HSE predicts that a neutral vacant Se site ($\mathrm{Va_{Se}}$) (site 1 of 2) in Pb$_4$SnSe$_2$Te$_3$ [Imm2, #44] (periodic cell with 30 atoms) has an average nearest-neighbor outward relaxation at the defect site of -0.052 Å and a maximum change in position of a host atom of 0.396 Å.

PBEsol+DMFT gives a substitutional Co impurity at the Pt site ($\mathrm{Co_{Pt}}$) (next to 6 Zn) in La$_2$Pt$_5$Zn$_5$ [Pmmm, #47] (1 of 10 replaced) a largest long-lived d-shell local moment in the paramagnetic state of 0.701 μ_B and a maximum equal-time d-shell moment of 1.484 μ_B.

r2SCAN+D3(BJ)+SOC predicts that Sc$_2$PAs(11$\bar{2}$0) [R$\bar{3}$m, #166] (d$_{slab}$ = 7.5 Å) has a workfunction of 4.22 eV.

SOGGA11 predicts that a neutral vacant Ti site ($\mathrm{Va_{Ti}}$) in Zr$_3$Ti$_3$Ge$_2$P [P$\bar{6}$2m, #189] (periodic cell with 27 atoms) has a density of states N(E) averaged over approximately E$_F$ ± 0.4 eV of 0.747 states/eV per atom.